First-principles data

With DFT-HSE06, we obtain for Ta4ReMo2Ir (Pmmm) (remark: doubtful: the cell and its end members may not have kept one structure) an energy of mixing from Ta4Mo3Ir and Ta4Re3Ir in the Pmmm structure of -55.68 meV/atom.